1. Nb3GaCN (P-3m1): r2SCAN absorption cross section per unit volume of a small sphere in water from 400 to 700 nm 13 μm²/μm³, absorption cross section per unit volume of a small sphere in water from 700 to 1350 nm 3.8 μm²/μm³
2. La6RuI10 (P-1, #2): r²SCAN+rVV10 average Bader charge of La 1.55 e, average Bader charge of Ru -2.41 e, average Bader charge of I -0.69 e
3. La6Ir2PtN (P21/c): r2SCAN average Bader charge of La 1.31 e, average Bader charge of Ir -2.18 e, average Bader charge of Pt -1.71 e, average Bader charge of N -1.81 e
4. Y3Sc2Ge3 (P63/mcm, #193): r2SCAN ΔEf -0.9 eV per atom
5. Cu2ZrTeSeS (C2/m, #12): r2SCAN Se-site Vzz -13.7 ×10²¹ V/m², ηQ(Se) 0.27, S-site Vzz 4.62 ×10²¹ V/m², ηQ(S) 0.69, modulus of the sulfur nuclear quadrupole coupling e²Qq/h 7.76 MHz, highest nuclear quadrupole resonance frequency of sulfur 4.17 MHz
6. Li4CuNpO6 (C2, #5): r2SCAN cell volume per atom 10 Å3/atom
7. Mg2PdSn (P4/mmm, #123): r2SCAN reflectivity (450 nm) 62 %, reflectivity (550 nm) 83 %, reflectivity (633 nm) 87 %, reflectivity (650 nm) 87 %
8. K2HfSeS2 (Cmcm, #63): r²SCAN+rVV10 Bader volume averaged over K sites 22.5 Å3, Bader volume averaged over Hf sites 13.9 Å3, Bader volume averaged over Se sites 47.2 Å3, Bader volume averaged over S sites 33.2 Å3
9. PbMgMnBr6 (P-31c, #163): r²SCAN+U+rVV10 Bader volume averaged over Pb sites 25.5 Å3, Bader volume averaged over Mg sites 5.9 Å3, Bader volume averaged over Mn sites 12.2 Å3, Bader volume averaged over Br sites 36.8 Å3
10. Cs2KTl3F6 (C2/m, #12): r2SCAN b-axis electron effective mass 0.40 m₀, effective mass of electrons at an angle of 6° to the crystallographic c axis 2.7 m₀, effective mass of electrons at an angle of 6° to the normal of the (100) plane 5.8 m₀
11. Mg4Rh3 (I4/mmm, #139): r2SCAN real permittivity ε′ at 633 nm -5.7, ε″(633 nm) 13
12. Li2MnScS4 (P2/m, #10): r2SCAN magnetic moment per atom 0.5 μ_B/atom
13. TiRhIrIn (F-43m, #216): r2SCAN Bader volume averaged over Ti sites 9.4 Å3, Bader volume averaged over Rh sites 17.9 Å3, Bader volume averaged over Ir sites 21.3 Å3, Bader volume averaged over In sites 14.2 Å3
14. NiCu5Al6 (Cmmm, #65): r2SCAN reflectivity (450 nm) 70 %, reflectivity (550 nm) 70 %, reflectivity (633 nm) 69 %, reflectivity (650 nm) 69 %
15. Sr3LaIn2 (Pmc21, #26): r2SCAN Bader volume averaged over Sr sites 24.5 Å3, Bader volume averaged over La sites 33.3 Å3, Bader volume averaged over In sites 58.6 Å3
16. SrCa2O3 (P-3m1, #164): r2SCAN mh (∥ ab) 1.5 m₀, effective hole mass along the crystallographic c axis 1.6 m₀